At the SCAN level, half-Heusler MgPtSb (space group F4̄3m) shows a computed band gap of 0.00 eV.